Calculated properties

[HSE06 hybrid DFT] diamond cubic silicon (Fd-3m), complex of a boron substitutional and a monovacancy (BSi–VSi), charge 0, spin 1/2, about Cs symmetry, nucleus: Si with 4 Si at 2.36 Å, 3.81 Å from the atom with the most spin (remark: the isotropic part lacks core polarization): ²⁹Si isotropic hyperfine coupling constant = -26.8 MHz, ²⁹Si dipolar hyperfine coupling T (A∥ = a_iso + 2T) = -4.47 MHz
[PBEsol on HSE06 geometries] 3C-silicon carbide (F-43m), complex of a carbon-site vacancy and a silicon-site vacancy (VC–VSi), 3C polytype, charge 0, spin 1, about C3v symmetry, nucleus: Si with 4 C at 1.83 to 1.91 Å, 1.83 Å from the atom with the most spin, mean of 6 alike (remark: the isotropic part lacks core polarization): ²⁹Si isotropic hyperfine coupling constant = 7.27 MHz, ²⁹Si dipolar hyperfine coupling T (A∥ = a_iso + 2T) = -0.48 MHz
[HSE06 hybrid DFT] α-quartz silica, complex of an arsenic atom occupying a silicon lattice site and a silicon-site vacancy (AsSi–VSi), charge 0, spin 1/2, about C1 symmetry, nucleus: Si with 4 O at 1.60 to 1.69 Å, 2.44 Å from the atom with the most spin (remark: the isotropic part lacks core polarization): ²⁹Si isotropic hyperfine coupling constant = 9.63 MHz, ²⁹Si dipolar hyperfine coupling T (A∥ = a_iso + 2T) = 0.71 MHz
[r2SCAN on HSE06 geometries] sinoite (disilicon dinitride oxide), complex of an oxygen-site vacancy and an oxygen-site vacancy (VO–VO), charge +1, spin 1/2, about Cs symmetry, nucleus: Si with 1 O at 1.63 Å and 3 N at 1.72 to 1.75 Å, 2.99 Å from the atom with the most spin, mean of 2 alike (remark: this charge is never the stable one; the isotropic part lacks core polarization): ²⁹Si isotropic hyperfine coupling constant = -8.07 MHz, ²⁹Si dipolar hyperfine coupling T (A∥ = a_iso + 2T) = -0.93 MHz
[HSE06 hybrid DFT] beta-silicon nitride, complex of a carbon atom occupying a silicon lattice site and the hydrogen interstitial (C_Si–H_i), charge 0, spin 1/2, about Cs symmetry, nucleus: Si with 4 N at 1.72 to 1.77 Å, 2.79 Å from the atom with the most spin, mean of 2 alike (remark: this charge is never the stable one; the isotropic part lacks core polarization): ²⁹Si isotropic hyperfine coupling constant = -2.39 MHz, ²⁹Si dipolar hyperfine coupling T (A∥ = a_iso + 2T) = -1.11 MHz